Simulation summary

Formula	Case	Method	Remark	Result
the aqueous cleavage of the Si-F bond of SiF3-F by NH3	3 further explicit waters, etchant at 1 mol/L, associative path	ωB97M-V/SMD//B3LYP-D4	this method missed its lab check	Gibbs energy of the fourth transition state relative to the separated reactants (Si-F breaks and 3 H transfers, 25 °C) 10.2 kJ/mol; Gibbs energy of the product complex relative to the separated reactants (25 °C) -10.0 kJ/mol
aqueous cleavage of the Si-Si bond of SiH2-SiH2 in the ring SiH2(SiH2)3 (a cluster model of amorphous silicon) by F⁻	3 further explicit waters, etchant at 1 mol/L, associative path	PBE0-D3(BJ)/SMD//B3LYP-D4	this method missed its lab check	Gibbs energy of the fourth transition state relative to the separated reactants (H transfer, 25 °C) 54.5 kJ/mol; Gibbs energy of the product complex relative to the separated reactants (25 °C) -53.5 kJ/mol
H2F3⁻ attack on a SiF3-OSiH3 cluster representing SiO2 with Si–O bond rupture in aqueous medium	3 further explicit waters, etchant at 1 mol/L, associative path	LC-ωPBE-D3(BJ)/SMD//B3LYP-D4	this method missed its lab check	Gibbs energy of the fourth transition state relative to the separated reactants (Si-O breaks, 25 °C) -5.8 kJ/mol; Gibbs energy of the product complex relative to the separated reactants (25 °C) -29.8 kJ/mol
H3PO4 attack on an Y(OH)F(H2O)-OY(OH)2(H2O) cluster representing Y2O3 with Y–O bond rupture in aqueous medium	3 further explicit waters, etchant at 1 mol/L, a path on which the metal first binds the new group	PBE0-D3(BJ)/SMD//B3LYP-D4	this method missed its lab check; the vibrations don't confirm a saddle; includes the metal's uptake of water; the metal may hold too few waters; forms with a further bridge, which can be much lower, were left out	Gibbs energy of the fourth transition state relative to the separated reactants (Y-O breaks, 25 °C) -121.0 kJ/mol
aqueous SiF3-OSi(OH)3 + F⁻ reaction (Si–O cleavage, SiO2 cluster model)	3 further explicit waters, etchant at 1 mol/L, associative path	ωB97M-V/C-PCM//B3LYP-D4	this method missed its lab check	Gibbs energy of the fourth transition state relative to the separated reactants (Si-O breaks, 25 °C) -16.0 kJ/mol; Gibbs energy of the product complex relative to the separated reactants (25 °C) -32.7 kJ/mol
aqueous-phase Si-O bond scission by HF in the SiGe oxide model cluster SiF3-OGe(OH)3	3 further explicit waters, etchant at 1 mol/L, associative path	PBE0-D3(BJ)/SMD//B3LYP-D4	this method missed its lab check; in ωB97M-V/SMD it lies below a neighboring minimum, so is no barrier from that side	Gibbs energy of the fourth transition state relative to the separated reactants (H transfer, 25 °C) 14.4 kJ/mol
aqueous cleavage of the B-N bond of B(NH2)(OH)-NHB(NH2)2 (a cluster model of boron nitride) by HF2⁻	3 further explicit waters, etchant at 1 mol/L, associative path	r2SCAN-D4/SMD//B3LYP-D4	this method missed its lab check	Gibbs energy of the fourth transition state relative to the separated reactants (B-N breaks, 25 °C) 25.8 kJ/mol; Gibbs energy of the product complex relative to the separated reactants (25 °C) -37.8 kJ/mol
aqueous Si-N scission of Si(NH2)3-NHSiH3 (SiN cluster model) by 2 HF	3 further explicit waters, etchant at 1 mol/L, its parts already together, associative path	ωB97M-V/SMD//B3LYP-D4	this method missed its lab check; in ωB97M-V/SMD it lies below a neighboring minimum, so is no barrier from that side	Gibbs energy of the fourth transition state relative to the separated reactants (H transfer, 25 °C) -62.5 kJ/mol
reaction SiH2(OH)-SiF3 + HF2⁻ (Si-Si cleavage, aqueous, Si cluster model)	3 further explicit waters, etchant at 1 mol/L, associative path	ωB97M-V/C-PCM//B3LYP-D4	this method missed its lab check; in ωB97M-V/SMD it lies below a neighboring minimum, so is no barrier from that side	Gibbs energy of the fourth transition state relative to the separated reactants (H transfer, 25 °C) -15.8 kJ/mol
silicon nitride wet-etch step in which water, aided by HF, cleaves the Si-N bond of the model cluster Si(NH2)3-NHSiH3 in aqueous solution	3 further explicit waters, etchant at 1 mol/L, associative path	PBE0-D3(BJ)/SMD//B3LYP-D4	this method missed its lab check	Gibbs energy of the fourth transition state relative to the separated reactants (Si-N breaks, 25 °C) -11.7 kJ/mol; Gibbs energy of the product complex relative to the separated reactants (25 °C) -82.9 kJ/mol
Si-N cleavage reaction in the SiN_x wet etch by aqueous HF (model cluster Si(NH2)3-NHSi(NH2)3)	3 further explicit waters, etchant at 1 mol/L, associative path	PBE0-D3(BJ)/SMD//B3LYP-D4	this method missed its lab check	Gibbs energy of the fourth transition state relative to the separated reactants (Si-N breaks, 25 °C) -23.0 kJ/mol; Gibbs energy of the product complex relative to the separated reactants (25 °C) -76.9 kJ/mol
aqueous cleavage of the Si-F bond of SiF3-F by HO2⁻ (keeping its O-O bond)	3 further explicit waters, etchant at 1 mol/L, associative path	PBE0-D3(BJ)/SMD//B3LYP-D4	this method missed its lab check	Gibbs energy of the fourth transition state relative to the separated reactants (Si-F breaks and 3 H transfers, 25 °C) -27.1 kJ/mol; Gibbs energy of the product complex relative to the separated reactants (25 °C) -59.1 kJ/mol